{"formula": "an isolated pair of neutral Si and Cl atoms", "case": "lowest electronic state found, relative to the separate atoms", "xc": "scalar-relativistic r2SCAN", "remark": "not checked against measurements", "interatomic potential energy U(r) at r = 1.5 Å [eV]": 2.554, "interatomic potential energy U(r) at r = 1.6 Å [eV]": -0.584, "interatomic potential energy U(r) at r = 1.8 Å [eV]": -3.616}
{"formula": "free pair of neutral tellurium and rhenium atoms", "case": "lowest electronic state found, relative to the separate atoms", "xc": "scalar-relativistic LDA", "remark": "not checked against measurements; lacks spin-orbit coupling, which matters here", "interatomic potential energy U(r) at r = 1.1 Å [eV]": 194.1, "interatomic potential energy U(r) at r = 1.2 Å [eV]": 125.8, "interatomic potential energy U(r) at r = 1.3 Å [eV]": 81.90, "interatomic potential energy U(r) at r = 1.4 Å [eV]": 52.94, "interatomic potential energy U(r) at r = 1.5 Å [eV]": 33.42, "interatomic potential energy U(r) at r = 1.6 Å [eV]": 19.90}
{"formula": "an isolated pair of neutral Br and Lu atoms", "case": "lowest electronic state found, relative to the separate atoms", "xc": "scalar-relativistic LDA", "remark": "not checked against measurements", "interatomic potential energy U(r) at r = 0.8 Å [eV]": 503.9, "interatomic potential energy U(r) at r = 0.9 Å [eV]": 311.5, "interatomic potential energy U(r) at r = 1 Å [eV]": 196.2, "interatomic potential energy U(r) at r = 1.1 Å [eV]": 125.2, "interatomic potential energy U(r) at r = 1.2 Å [eV]": 81.57, "interatomic potential energy U(r) at r = 1.3 Å [eV]": 53.45}
{"formula": "free pair of neutral neon and iridium atoms", "case": "lowest electronic state found, relative to the separate atoms", "xc": "scalar-relativistic LDA", "remark": "not checked against measurements", "interatomic potential energy U(r) at r = 0.25 Å [eV]": 7356.8, "interatomic potential energy U(r) at r = 0.3 Å [eV]": 4704.8, "interatomic potential energy U(r) at r = 0.35 Å [eV]": 3138.9, "interatomic potential energy U(r) at r = 0.4 Å [eV]": 2180.6, "interatomic potential energy U(r) at r = 0.45 Å [eV]": 1559.2, "interatomic potential energy U(r) at r = 0.5 Å [eV]": 1132.5}
{"formula": "free pair of neutral argon and technetium atoms", "case": "lowest electronic state found, relative to the separate atoms", "xc": "scalar-relativistic LDA", "remark": "not checked against measurements", "interatomic potential energy U(r) at r = 0.25 Å [eV]": 8280.4, "interatomic potential energy U(r) at r = 0.3 Å [eV]": 5474.6, "interatomic potential energy U(r) at r = 0.35 Å [eV]": 3808.3, "interatomic potential energy U(r) at r = 0.4 Å [eV]": 2647.7, "interatomic potential energy U(r) at r = 0.45 Å [eV]": 1891.0, "interatomic potential energy U(r) at r = 0.5 Å [eV]": 1392.4}
{"formula": "free pair of neutral germanium and strontium atoms", "case": "lowest electronic state found, relative to the separate atoms", "xc": "scalar-relativistic ωB97M-V", "remark": "not checked against measurements", "interatomic potential energy U(r) at r = 0.7 Å [eV]": 603.4, "interatomic potential energy U(r) at r = 0.8 Å [eV]": 359.6, "interatomic potential energy U(r) at r = 0.9 Å [eV]": 227.3, "interatomic potential energy U(r) at r = 1 Å [eV]": 149.3, "interatomic potential energy U(r) at r = 1.1 Å [eV]": 99.78, "interatomic potential energy U(r) at r = 1.2 Å [eV]": 67.12}
{"formula": "an isolated pair of neutral Na and Mn atoms", "case": "lowest electronic state found, relative to the separate atoms", "xc": "scalar-relativistic Hartree-Fock", "remark": "not checked against measurements", "interatomic potential energy U(r) at r = 0.45 Å [eV]": 780.4, "interatomic potential energy U(r) at r = 0.5 Å [eV]": 565.8, "interatomic potential energy U(r) at r = 0.6 Å [eV]": 323.1, "interatomic potential energy U(r) at r = 0.7 Å [eV]": 203.8, "interatomic potential energy U(r) at r = 0.8 Å [eV]": 136.3, "interatomic potential energy U(r) at r = 0.9 Å [eV]": 91.57}
{"formula": "an isolated pair of neutral Co and Ag atoms", "case": "lowest electronic state found, relative to the separate atoms", "xc": "scalar-relativistic PBE0", "remark": "not checked against measurements", "interatomic potential energy U(r) at r = 1.3 Å [eV]": 35.18, "interatomic potential energy U(r) at r = 1.4 Å [eV]": 22.63, "interatomic potential energy U(r) at r = 1.5 Å [eV]": 14.35, "interatomic potential energy U(r) at r = 1.6 Å [eV]": 8.829, "interatomic potential energy U(r) at r = 1.8 Å [eV]": 2.584, "interatomic potential energy U(r) at r = 2 Å [eV]": -0.024}
{"formula": "an isolated pair of neutral P and Kr atoms", "case": "lowest electronic state found, relative to the separate atoms", "xc": "scalar-relativistic PBE0", "remark": "not checked against measurements", "interatomic potential energy U(r) at r = 0.5 Å [eV]": 1104.5, "interatomic potential energy U(r) at r = 0.6 Å [eV]": 620.6, "interatomic potential energy U(r) at r = 0.7 Å [eV]": 375.1, "interatomic potential energy U(r) at r = 0.8 Å [eV]": 243.4, "interatomic potential energy U(r) at r = 0.9 Å [eV]": 165.3, "interatomic potential energy U(r) at r = 1 Å [eV]": 113.1}
{"formula": "free pair of neutral niobium and cesium atoms", "case": "lowest electronic state found, relative to the separate atoms", "xc": "scalar-relativistic PBE0", "remark": "not checked against measurements", "interatomic potential energy U(r) at r = 0.35 Å [eV]": 8583.0, "interatomic potential energy U(r) at r = 0.4 Å [eV]": 5905.3, "interatomic potential energy U(r) at r = 0.45 Å [eV]": 4250.5, "interatomic potential energy U(r) at r = 0.5 Å [eV]": 3162.8, "interatomic potential energy U(r) at r = 0.6 Å [eV]": 1818.5, "interatomic potential energy U(r) at r = 0.7 Å [eV]": 1059.2}
{"formula": "an isolated pair of neutral N and Cr atoms", "case": "lowest electronic state found, relative to the separate atoms", "xc": "scalar-relativistic PBE0", "remark": "not checked against measurements", "interatomic potential energy U(r) at r = 0.35 Å [eV]": 1000.0, "interatomic potential energy U(r) at r = 0.4 Å [eV]": 720.9, "interatomic potential energy U(r) at r = 0.45 Å [eV]": 527.9, "interatomic potential energy U(r) at r = 0.5 Å [eV]": 385.6, "interatomic potential energy U(r) at r = 0.6 Å [eV]": 205.1, "interatomic potential energy U(r) at r = 0.7 Å [eV]": 108.3}
{"formula": "an isolated pair of neutral Ar and Ru atoms", "case": "lowest electronic state found, relative to the separate atoms", "xc": "scalar-relativistic CCSD(T)", "remark": "not checked against measurements", "interatomic potential energy U(r) at r = 0.7 Å [eV]": 501.2, "interatomic potential energy U(r) at r = 0.8 Å [eV]": 303.7, "interatomic potential energy U(r) at r = 0.9 Å [eV]": 183.9, "interatomic potential energy U(r) at r = 1 Å [eV]": 115.0, "interatomic potential energy U(r) at r = 1.1 Å [eV]": 74.12, "interatomic potential energy U(r) at r = 1.2 Å [eV]": 48.43}
{"formula": "free pair of neutral zirconium and lanthanum atoms", "case": "lowest electronic state found, relative to the separate atoms", "xc": "scalar-relativistic LDA", "remark": "not checked against measurements", "interatomic potential energy U(r) at r = 0.35 Å [eV]": 8534.7, "interatomic potential energy U(r) at r = 0.4 Å [eV]": 5856.5, "interatomic potential energy U(r) at r = 0.45 Å [eV]": 4201.8, "interatomic potential energy U(r) at r = 0.5 Å [eV]": 3110.8, "interatomic potential energy U(r) at r = 0.6 Å [eV]": 1772.9, "interatomic potential energy U(r) at r = 0.7 Å [eV]": 1024.2}
{"formula": "free pair of neutral antimony and tungsten atoms", "case": "lowest electronic state found, relative to the separate atoms", "xc": "scalar-relativistic MP2", "remark": "not checked against measurements; lacks spin-orbit coupling, which matters here", "interatomic potential energy U(r) at r = 1.1 Å [eV]": 187.9, "interatomic potential energy U(r) at r = 1.2 Å [eV]": 123.1, "interatomic potential energy U(r) at r = 1.3 Å [eV]": 80.98, "interatomic potential energy U(r) at r = 1.4 Å [eV]": 53.28, "interatomic potential energy U(r) at r = 1.5 Å [eV]": 34.90, "interatomic potential energy U(r) at r = 1.6 Å [eV]": 21.99}
{"formula": "free pair of neutral arsenic and iridium atoms", "case": "lowest electronic state found, relative to the separate atoms", "xc": "scalar-relativistic ωB97M-V", "remark": "not checked against measurements", "interatomic potential energy U(r) at r = 0.8 Å [eV]": 517.4, "interatomic potential energy U(r) at r = 0.9 Å [eV]": 317.0}
{"formula": "free pair of neutral aluminum and chlorine atoms", "case": "lowest electronic state found, relative to the separate atoms", "xc": "scalar-relativistic LDA", "remark": "not checked against measurements", "interatomic potential energy U(r) at r = 1.5 Å [eV]": 1.771, "interatomic potential energy U(r) at r = 1.6 Å [eV]": -1.414, "interatomic potential energy U(r) at r = 1.8 Å [eV]": -4.645}
{"formula": "free pair of neutral zirconium and rhenium atoms", "case": "lowest electronic state found, relative to the separate atoms", "xc": "scalar-relativistic ωB97M-V", "remark": "not checked against measurements", "interatomic potential energy U(r) at r = 0.35 Å [eV]": 10091.5, "interatomic potential energy U(r) at r = 0.4 Å [eV]": 6930.0, "interatomic potential energy U(r) at r = 0.45 Å [eV]": 4862.6, "interatomic potential energy U(r) at r = 0.5 Å [eV]": 3431.0, "interatomic potential energy U(r) at r = 0.6 Å [eV]": 1811.8, "interatomic potential energy U(r) at r = 0.7 Å [eV]": 1035.1}
{"formula": "an isolated pair of neutral Be and Zn atoms", "case": "lowest electronic state found, relative to the separate atoms", "xc": "scalar-relativistic MP2", "remark": "not checked against measurements; less sure, as one determinant describes the pair poorly", "interatomic potential energy U(r) at r = 2.2 Å [eV]": 0.703}
{"formula": "free pair of neutral hydrogen and chromium atoms", "case": "lowest electronic state found, relative to the separate atoms", "xc": "scalar-relativistic MP2", "remark": "not checked against measurements", "interatomic potential energy U(r) at r = 0.8 Å [eV]": 12.82, "interatomic potential energy U(r) at r = 0.9 Å [eV]": 7.453, "interatomic potential energy U(r) at r = 1 Å [eV]": 3.925, "interatomic potential energy U(r) at r = 1.1 Å [eV]": 1.592, "interatomic potential energy U(r) at r = 1.2 Å [eV]": 0.091, "interatomic potential energy U(r) at r = 1.3 Å [eV]": -0.808}
{"formula": "free pair of neutral germanium and thallium atoms", "case": "lowest electronic state found, relative to the separate atoms", "xc": "scalar-relativistic PBE0", "remark": "not checked against measurements; lacks spin-orbit coupling, which matters here", "interatomic potential energy U(r) at r = 1.8 Å [eV]": 5.061, "interatomic potential energy U(r) at r = 2 Å [eV]": 1.175, "interatomic potential energy U(r) at r = 2.2 Å [eV]": -0.905, "interatomic potential energy U(r) at r = 2.4 Å [eV]": -1.803}
{"formula": "free pair of neutral rubidium and yttrium atoms", "case": "lowest electronic state found, relative to the separate atoms", "xc": "scalar-relativistic r2SCAN", "remark": "not checked against measurements", "interatomic potential energy U(r) at r = 2.2 Å [eV]": 3.104, "interatomic potential energy U(r) at r = 2.4 Å [eV]": 1.521, "interatomic potential energy U(r) at r = 2.6 Å [eV]": 0.675, "interatomic potential energy U(r) at r = 2.8 Å [eV]": 0.191, "interatomic potential energy U(r) at r = 3 Å [eV]": -0.089, "interatomic potential energy U(r) at r = 3.25 Å [eV]": -0.258}
{"formula": "free pair of neutral strontium and barium atoms", "case": "lowest electronic state found, relative to the separate atoms", "xc": "scalar-relativistic Hartree-Fock", "remark": "not checked against measurements", "interatomic potential energy U(r) at r = 2.4 Å [eV]": 4.692, "interatomic potential energy U(r) at r = 2.6 Å [eV]": 3.003, "interatomic potential energy U(r) at r = 2.8 Å [eV]": 2.026, "interatomic potential energy U(r) at r = 3 Å [eV]": 1.431, "interatomic potential energy U(r) at r = 3.25 Å [eV]": 0.962, "interatomic potential energy U(r) at r = 3.5 Å [eV]": 0.514}
{"formula": "free pair of neutral sodium and cesium atoms", "case": "lowest electronic state found, relative to the separate atoms", "xc": "scalar-relativistic CCSD(T)", "remark": "not checked against measurements", "interatomic potential energy U(r) at r = 0.6 Å [eV]": 686.2, "interatomic potential energy U(r) at r = 0.7 Å [eV]": 426.0, "interatomic potential energy U(r) at r = 0.8 Å [eV]": 264.2, "interatomic potential energy U(r) at r = 0.9 Å [eV]": 166.9, "interatomic potential energy U(r) at r = 1 Å [eV]": 109.4, "interatomic potential energy U(r) at r = 1.1 Å [eV]": 74.75}
{"formula": "free pair of neutral indium and cesium atoms", "case": "lowest electronic state found, relative to the separate atoms", "xc": "scalar-relativistic CCSD(T)", "remark": "not checked against measurements", "interatomic potential energy U(r) at r = 2.8 Å [eV]": 0.275, "interatomic potential energy U(r) at r = 3 Å [eV]": -0.073}